Computed values

intermetallic Fe3Pt5Ni2 (space group P2/m, no. 10) by BEEF-vdW => density of states within about 0.4 eV of the Fermi level 0.920 states/eV per atom, spin polarisation near the Fermi level -46.32 %, largest spin moment on one atom 3.092 μB
A15 Cr3Si, platinum-for-silicon substitution (PtSi), 1 out of 8 by r²SCAN+rVV10 => density of states within about 0.4 eV of the Fermi level 0.683 states/eV per atom
HfSc3C2S2 (space group P3m1, no. 156), neutral hafnium on the sulfur site (HfS) (next to 3 Hf and 3 Sc), cell size N_atoms = 32 by r²SCAN+SOC => density of states within about 0.4 eV of the Fermi level 0.281 states/eV per atom
NaBa3Ta2O9 (sodium barium tantalum oxide) (space group P-3m1, no. 164), neutral barium-site vacancy (VBa) (site 1 of 2), cell size N_atoms = 30 by rMS-RPBEl (remark: doubtful: a reported test of magnetic order or of stability may not show what is said of it) => density of states within about 0.4 eV of the Fermi level 0.573 states/eV per atom
intermetallic Pt3In2 (space group P63/mmc, no. 194), cadmium-for-indium substitution (CdIn) (site 2 of 3), 1 out of 16 by DFT (r2SCAN) => density of states within about 0.4 eV of the Fermi level 0.264 states/eV per atom
intermetallic Ca2Ag (space group I4/mmm, no. 139), gold-for-silver substitution (AuAg), 1 out of 9 by rMS-RPBEl => density of states within about 0.4 eV of the Fermi level 0.797 states/eV per atom
intermetallic TaCo6Al (space group P-6m2, no. 187), neutral tantalum on the cobalt site (TaCo) (site 1 of 2), cell size N_atoms = 24 by DFT-PBEsol => density of states within about 0.4 eV of the Fermi level 1.244 states/eV per atom, net spin moment of the cell 0.001 μB, largest spin moment on one atom 0.000 μB
intermetallic Cu3Ru3Ir2 (space group P-3m1, no. 164) by DFT (LDA) => density of states within about 0.4 eV of the Fermi level 0.841 states/eV per atom
intermetallic Mg3ZrCu8 (space group P3m1, no. 156), cobalt-for-copper substitution (CoCu) (site 1 of 4), 1 out of 24 by DFT (r2SCAN) => density of states within about 0.4 eV of the Fermi level 0.434 states/eV per atom, spin polarisation near the Fermi level -4.18 %, net spin moment of the cell 1.833 μB, largest spin moment on one atom 1.819 μB
TiSe2 (titanium selenide) (space group C2/m, no. 12), niobium-for-titanium substitution (NbTi), 1 out of 12 by rVV10 => density of states within about 0.4 eV of the Fermi level 0.422 states/eV per atom
Hf2TaSn2Se10 (space group C2/m) by DFT-PBEsol => density of states within about 0.4 eV of the Fermi level 0.235 states/eV per atom
NbWMo6 (space group P4/mmm), neutral Nb-on-W antisite, 32-atom cell by DFT (r2SCAN) => density of states within about 0.4 eV of the Fermi level 0.464 states/eV per atom
BaRh2B2 (barium rhodium boride) (space group I4/mmm, no. 139), neutral hydrogen in an interstitial position (H_i), cell size N_atoms = 25 by MS-PBEl => density of states within about 0.4 eV of the Fermi level 0.283 states/eV per atom
intermetallic Ru5NiAl6 (space group P4/mmm, no. 123), manganese-for-ruthenium substitution (MnRu) (site 3 of 3), 1 out of 20 by MGGAC => density of states within about 0.4 eV of the Fermi level 0.551 states/eV per atom, spin polarisation near the Fermi level -3.29 %, net spin moment of the cell 3.751 μB, largest spin moment on one atom 3.467 μB
Pd4Ni2Ge2Si (space group Amm2), Ir substituting for Pd (site 1 of 3), 1 in 16 by r²SCAN+rVV10+SOC => density of states within about 0.4 eV of the Fermi level 0.303 states/eV per atom
intermetallic Au6Cu (space group P4/mmm, no. 123) by DFT-PBEsol => density of states within about 0.4 eV of the Fermi level 0.273 states/eV per atom
intermetallic Ti7Co3 (space group P63mc, no. 186), neutral titanium self-interstitial (Ti_i), cell size N_atoms = 40 by MS-PBEl => density of states within about 0.4 eV of the Fermi level 1.131 states/eV per atom
ZrHf4Se6Te4 (space group P3m1, no. 156), arsenic-for-tellurium substitution (AsTe) (site 2 of 4), 1 out of 12 by rVV10 => density of states within about 0.4 eV of the Fermi level 0.251 states/eV per atom
Nb3TiC2As2 (space group P3m1, no. 156) by r²SCAN+rVV10 => density of states within about 0.4 eV of the Fermi level 0.294 states/eV per atom
rock-salt TaC, antimony-for-tantalum substitution (SbTa), 1 out of 27 by DFT (LDA) => density of states within about 0.4 eV of the Fermi level 0.278 states/eV per atom
Hf3Zr4TiN8 (space group Cm), neutral N vacancy (site 8 of 8), 48-atom cell by BEEF-vdW => density of states within about 0.4 eV of the Fermi level 0.350 states/eV per atom
NbW4Mo (space group C2/m) by DFT-PBEsol => density of states within about 0.4 eV of the Fermi level 0.450 states/eV per atom
intermetallic Nb6VPt (space group I4/mmm, no. 139), neutral platinum-site vacancy (v_Pt), cell size N_atoms = 32 by DFT-PBEsol => density of states within about 0.4 eV of the Fermi level 1.044 states/eV per atom
Ba2MgPtO6 (barium magnesium platinum oxide) (space group Fm-3m, no. 225), zinc-for-magnesium substitution (ZnMg), 1 out of 4 by rev-vdW-DF2 => density of states within about 0.4 eV of the Fermi level 0.638 states/eV per atom